Calculated properties

LiNa₃K₂Cs₂Te₄ [Fmm2] / DFT-PBEsol / electron effective mass: 0.23 m_e
lanthanum orthoantimonate [C2/c] / DFT-r2SCAN / electron effective mass: 0.46 m_e
MgCd2HgSSe3 [Pm] / DFT-PBEsol / electron effective mass: 0.06 m_e
Pb₂Cd₂SSe₃ [P3m1] / WC / electron effective mass: 0.25 m_e
AuCsTeSe₂ [C2/c] / DFT-PBEsol / electron effective mass: 0.25 m_e
Zn₃Cd₂Se₂Te₃ [R3m] / r²SCAN+D4 / electron effective mass: 0.11 m_e
Cu2HfTe3 [P21/m] / DFT-r2SCAN / electron effective mass: 0.43 m_e
GeTl₂Se₂O₈ [R-3m] / DFT-PBEsol / electron effective mass: 0.57 m_e